| compound | symmetry | system | theory | remark | result |
|---|---|---|---|---|---|
| EuAl$_{2}$Ge$_{2}$ | P$\bar{3}$m1 | neutral Ge-on-Al antisite, 30-atom simulation cell | HISS | - | DOS near E$_{F}$ (about ±0.4 eV) 0.110 states/eV per atom; spin polarization around the Fermi energy 19.38 %; M$_{tot}$ per cell 42.17 μB; max. atomic spin moment m$_{s}$ 6.941 μB |
| CaLaGaSi | Amm2 | neutral Si interstitial, 28-atom cell | r2SCAN | - | DOS near E$_{F}$ (about ±0.4 eV) 0.430 states/eV per atom |
| Ba$_{8}$Pt$_{3}$S | R$\bar{3}$m | - | HSE06 | - | DOS near E$_{F}$ (about ±0.4 eV) 0.606 states/eV per atom; Voigt–Reuss–Hill shear modulus 6.54 GPa; aggregate Young's modulus Y (VRH) 17.17 GPa; C11 34.02 GPa; C12 11.82 GPa; C13 7.65 GPa |
| La$_{2}$Zn$_{3}$GaGe$_{4}$ | C222 | - | PBEsol | - | DOS near E$_{F}$ (about ±0.4 eV) 0.347 states/eV per atom |
| LiYbCu2P2 | P-3m1 | neutral Yb vacancy, 24-atom cell | HSE06 | - | DOS near E$_{F}$ (about ±0.4 eV) 0.367 states/eV per atom |
| MnCo2Ge | P4/mmm | neutral Co-on-Ge antisite, 32-atom cell | PBEsol | - | DOS near E$_{F}$ (about ±0.4 eV) 0.642 states/eV per atom; spin polarization around the Fermi energy 19.49 %; M$_{tot}$ per cell 41.71 μB; max. atomic spin moment m$_{s}$ 2.938 μB |
| VZrCN | R$\bar{3}$m | Ti dopant on a vanadium site, 1-in-8 replacement | vdW-DF3-opt2 | - | DOS near E$_{F}$ (about ±0.4 eV) 0.434 states/eV per atom |
| HfZr$_{2}$TaSe$_{8}$ | C2/m | neutral Zr interstitial, 24-atom simulation cell | BEEF-vdW | - | DOS near E$_{F}$ (about ±0.4 eV) 0.397 states/eV per atom |
| TaMo2CrN2 | P4mm | Pb substituting for Ta, 1 in 4 | r2SCAN | doubtful | DOS near E$_{F}$ (about ±0.4 eV) 0.418 states/eV per atom; spin polarization around the Fermi energy 7.29 %; M$_{tot}$ per cell 8.166 μB; max. atomic spin moment m$_{s}$ 2.579 μB |
| CaPt$_{4}$Au$_{8}$ | C2/m | neutral Au interstitial, 26-atom simulation cell | HSE06 | - | DOS near E$_{F}$ (about ±0.4 eV) 0.308 states/eV per atom |
| Co2PtNi9 | P4/mmm | - | r2SCAN | - | DOS near E$_{F}$ (about ±0.4 eV) 1.114 states/eV per atom; spin polarization around the Fermi energy -71.20 %; max. atomic spin moment m$_{s}$ 2.007 μB |
| TiW2Mo4Al | R-3m | - | MS-B86bl | - | DOS near E$_{F}$ (about ±0.4 eV) 0.787 states/eV per atom |